{"formula": "Co2PtCu4", "sg": "No. 160", "case": "biaxial ε_∥ = -3.6%, (0001) plane", "xc": "DFT (PBEsol)", "net spin moment [μB/atom]": 0.47}
{"formula": "FeCo3", "sg": "No. 221", "xc": "DFT (LDA)", "net spin moment [μB/atom]": 1.74}
{"formula": "MgFeO2", "sg": "P4/mmm", "xc": "DFT (PBE)", "net spin moment [μB/atom]": 0.74}
{"formula": "CoCu3", "sg": "No. 166", "xc": "MS2", "net spin moment [μB/atom]": 0.44}
{"formula": "CoAg", "sg": "No. 187", "xc": "DFT (PBE)", "net spin moment [μB/atom]": 0.90}
{"formula": "Cr2IrC2", "sg": "No. 71", "xc": "DFT (PBE)", "net spin moment [μB/atom]": 0.00}
{"formula": "CoPdGe", "sg": "No. 129", "xc": "DFT (LDA)", "net spin moment [μB/atom]": 0.13}
{"formula": "Rb4MgCo3F12", "sg": "Im-3m", "xc": "DFT (r2SCAN)", "net spin moment [μB/atom]": 0.15}
{"formula": "Sc2V2CoCu", "sg": "No. 123", "xc": "BLYP", "net spin moment [μB/atom]": 0.11}
{"formula": "Mn2FePt9", "sg": "No. 123", "xc": "WC", "net spin moment [μB/atom]": 1.09}
{"formula": "Ag2Cu2TeO6", "sg": "C2/m", "case": "on the lattice of Na2Cu2TeO6", "xc": "PBE0", "net spin moment [μB/atom]": 0.00}
{"formula": "BiVS4", "sg": "No. 187", "case": "ferromagnetic configuration", "xc": "PBE+D3(BJ)", "net spin moment [μB/atom]": 0.13}